{"compound": "α-cristobalite SiO2(101) surface with a single-silanol density of 4.9 nm⁻²", "system": "reaction O-Sn(NMe2)3* + O3 → O-Sn(NMe2)2(NMeCH2-OOOH)* (oxidant's insertion; following O-H* + Sn(NMe2)4 → O-Sn(NMe2)3* + HNMe2; the grafted Sn is bonded to one O of the surface), A = 1.63 nm² per surface cell", "method": "r2SCAN+rVV10", "remark": "an electron probably moves on adsorption; the surface has already gained unpaired spins", "zero-point correction to the activation barrier (from the adsorbed state) [eV]": -0.14, "zero-point correction to the adsorption energy before reaction [eV]": 0.05}
{"compound": "H/Si(001)-(2×1)", "system": "reaction GaCl3(g) + H* → GaCl2* + HCl(g) (exchange with a surface group; the two bonds swap partners) at a surface Si atom, A = 2.36 nm² per surface cell", "method": "r2SCAN+rVV10", "zero-point correction to the activation barrier (from the adsorbed state) [eV]": -0.10, "zero-point correction to the transition-state energy (relative to the separated reactants) [eV]": -0.09, "zero-point correction to the adsorption energy before reaction [eV]": 0.01, "zero-point correction to the reaction energy (from the separated reactants to the separated products) [eV]": -0.04}